First-principles data

Crystal & Space group & Case & Theory & Remark & Result \\
\hline
B4PAs2Sb & R3m & (11-20) surface, 6.8 Å film & r2SCAN & - & surface energy σ 1.35 J m⁻² \\
Ag$_9$Al$_2$Sn & P4/mmm & gallium atom occupying an aluminum lattice site (GaAl), 1 in 4 & PBEsol & - & average DOS within approximately ±0.4 eV of the Fermi level 0.299 states/eV per atom \\
IrAsTe & Pmn2$_1$ & neutral arsenic vacancy (VAs), 24-atom cell & MGGAC & doubtful & net μ$_{spin}$ per cell 0.226 μ_B; largest atomic spin magnetic moment 0.063 μ_B \\
Ca$_2$CoNiN$_2$ & P4$_2$/mnm & phosphorus atom occupying a nitrogen lattice site (PN), 1 in 8 & BEEF-vdW & - & average DOS within approximately ±0.4 eV of the Fermi level 0.523 states/eV per atom; spin polarisation near the Fermi level 1.47 %; net μ$_{spin}$ per cell 3.367 μ_B; largest atomic spin magnetic moment 1.228 μ_B \\